Simulation summary

When the BaMnP (100) surface (space group No. 129) (film thickness 3.8 Å) is calculated with DFT (r2SCAN), the total magnetic moment per atom is 0.83 Bohr magnetons per atom.